[HSE] tetragonal ZrTiAs (1 0 0) surface (I4/mmm, #139), 3.7 Å film: work function Φ = 3.63 eV
[HSE] tetragonal Ta5Mo4Co (1 1 0) surface (P4/mmm, #123), 9.0 Å film: work function Φ = 4.79 eV
[GGA-PBEsol] orthorhombic Pd5Sn (1 1 0) surface (Cmme, #67), 9.1 Å film: work function Φ = 5.07 eV
[DFT-LDA] tetragonal WRh (1 0 1) surface (P4/mmm, #123), 11.2 Å film: work function Φ = 5.16 eV
[v2-sregTM] monoclinic Sc5GeS5 (1 0 0) surface (C2/m, #12), 11.0 Å film: work function Φ = 3.72 eV
[r²SCAN] Mg2PdAu8 (C2/m), (001) surface, 6.2 Å film: work function Φ = 4.80 eV
[GGA-PBEsol] TiAgIn, (11-20)-oriented film, about 9 Å thick: work function Φ = 4.52 eV
[r²SCAN] SrMgAg, (100)-oriented film, about 9 Å thick (on the ordered crystal's own axes), with Cd for the outermost Ag: work function Φ = 3.07 eV
[DFT-LDA] CsRh2As2 (I4/mmm), (101) surface, 11.5 Å film: work function Φ = 4.12 eV
[GGA-PBEsol] Ti2NbMoC4 (R-3m), (11-20) surface, 4.6 Å film: work function Φ = 4.09 eV
[MS-B86bl] Sc4Co2Au (R-3m), (0001) surface, 21.3 Å film: work function Φ = 2.57 eV
[r²SCAN] monoclinic Hf2TiN3 (1 0 0) surface (P21/m, #11), 5.4 Å film: work function Φ = 3.89 eV
[HSEsol] hexagonal LaNi2Ga (10-10) surface (P63/mmc, #194), 14.4 Å film: work function Φ = 3.35 eV
[HSE] orthorhombic Zr2Zn3 (1 1 0) surface (Fdd2, #43), 7.7 Å film: work function Φ = 3.24 eV
[GGA-PBEsol] Nb2Co7, (001) film, about 12 Å thick: work function Φ = 5.00 eV
[PBEsol+SOC] UGe3 (Pm-3m), (111) surface, 7.2 Å film: work function Φ = 4.06 eV
[GGA-PBEsol] tetragonal TiAl3N4 (1 0 0) surface (I4/mmm, #139), 4.1 Å film: work function Φ = 2.31 eV
[HSE] NiAs-type TiSe (11-20) surface, 8.4 Å film: work function Φ = 3.68 eV
[HSE] Rh4Ni (I4/m), (110) surface, 12.5 Å film: work function Φ = 4.68 eV
[HISS] monoclinic Ni2AlP (0 1 0) surface (P21/c, #14), 10.9 Å film: work function Φ = 4.90 eV
[GGA-PBEsol] monoclinic Ag5Cu2 (1 0 0) surface (C2/m, #12), 14.2 Å film: work function Φ = 4.41 eV
[HISS] trigonal Pd2Te3 (10-10) surface (P-3m1, #164), 14.2 Å film: work function Φ = 5.06 eV
[HISS] tetragonal PdNiSn4 (1 0 1) surface (P4/mmm, #123), 14.6 Å film: work function Φ = 4.38 eV
[DFT-LDA] B2 ScZn (1 1 0) surface, 11.7 Å film: work function Φ = 3.37 eV